Ca6O2Se3 (#12), under biaxial strain of -1% in the (001) plane
functional: r²SCAN
wavenumber of the lowest-lying optical phonon at the Brillouin zone centre (negative if imaginary): 80.46 cm⁻¹

Hf2N3Y (#164)
functional: AM05
average DOS within approximately ±0.2 eV of the Fermi level: 0.250 states/eV per atom

RbNa2AgO2 (Pnnm)
functional: HSE06
formation energy from the elements: -0.96 eV atom⁻¹

RuV3 (#225)
functional: LAK
V/N: 13.7 Å3/atom

BaGaRh2 (#166)
functional: PET-OMAD-S (machine-learned potential)
V/N: 22.7 Å3/atom

CaLaPd (#107)
functional: rMS-RPBEl
average DOS within approximately ±0.2 eV of the Fermi level: 1.028 states/eV per atom
average v_F: 3.115 10⁵ m/s

LuSbO4 (Cmmm)
functional: PBEsol
formation energy from the elements: -2.42 eV atom⁻¹

AlBi2In5P4 (#156)
functional: r2SCAN+D4
average DOS within approximately ±0.4 eV of the Fermi level: 0.142 states/eV per atom

KLiCdO2 (C2/m)
functional: MACE-MPA-0+D3(BJ) (machine-learned potential)
V/N: 15.4 Å3/atom

AuMoSe4 (#10)
functional: SevenNet-0 (machine-learned potential)
incompressibility: 36 GPa

At8Cd3Mg (#121)
functional: HSE06+D3
theoretical bandgap: 2.34 eV

As4Ga7Sb3 (#160), under an applied pressure of 8 GPa
functional: MACE-MPA-0 (machine-learned potential)
wavenumber of the lowest-lying optical phonon at the Brillouin zone centre (negative if imaginary): 26.85 cm⁻¹

Cd2Hg2Mg2S5Te (#5), ε_[010] = -3%, uniaxial
functional: r²SCAN
wavenumber of the lowest-lying optical phonon at the Brillouin zone centre (negative if imaginary): 17.92 cm⁻¹

LaPrPt4Sc2Zn2 (#21)
functional: PBEsol+SOC
magnetization M: 0.24 Bohr magnetons per atom

NbSiAs (P4/nmm), -3% biaxial strain in the (110) plane
functional: HSE03
theoretical bandgap: 0.00 eV
observed: unstrained NbSiAs (PbFCl type, P4/nmm): band gap 0 eV (a metal, no gap)

Ag4NiPd (#47)
functional: HSE06
V/N: 15.9 Å3/atom

CdMn2O6Ti (#146), lattice fixed to that of CdMn2SnO6
functional: OFR2
max. atomic spin moment m_s: 4.403 Bohr magnetons

ScBiS2 (C2/c)
functional: SevenNet-0 (machine-learned potential)
formation energy from the elements: -1.29 eV atom⁻¹

zincblende SeZn (#216), [110]–[001] shear strain: +1.12%
functional: HSE06
theoretical bandgap: 2.40 eV
observed: unstrained SeZn (F-43m): band gap 2.7 eV (bulk)

Lu3S2Te (#164)
functional: HSE06
wavenumber of the lowest-lying optical phonon at the Brillouin zone centre (negative if imaginary): 75.49 cm⁻¹

LN-type O3SnZn, +2.25% [0001] uniaxial strain, lateral dimensions fixed
functional: PBEsol
remark: doubtful
static k value: 17.8

Li3NaS4Ti (#215)
functional: PET-OMat-S (machine-learned potential)
formation energy from the elements: -1.34 eV atom⁻¹

Ag2Al2Mg (#12), under an applied pressure of 4.5 GPa
functional: HSE06
theoretical bandgap: 0.00 eV

In2SSe2 (#44)
functional: HSE06
V/N: 29.4 Å3/atom

3C-CSi, [110]–[001] shear strain: +2.25%
functional: HSE06
theoretical bandgap: 2.13 eV
observed: unstrained CSi (3C, zincblende, F-43m): band gap 2.4 eV (298 K)

Cl8HfTh (#119), +1.5% biaxial strain in (110), no Poisson relaxation
functional: r²SCAN
static k value: 17.7

Rb2CrBr4 (I4/mmm)
functional: HSE06
V/N: 35.4 Å3/atom

AlZn3 (#166)
functional: rMS-RPBEl
formation energy from the elements: 0.02 eV atom⁻¹

In4SSb4Zn (#160)
functional: r²SCAN
V/N: 32.4 Å3/atom

Hf2Pb (I4/mcm)
functional: LDA
theoretical bandgap: 0.00 eV

cubic Li3Sb, [110]–[001] shear strain: +3.6%
functional: AM05
E_strain: 3.197 meV atom⁻¹
stress in shear: 1.817 GPa

AsIn3P2 (#44)
functional: PBEsol
incompressibility: 63 GPa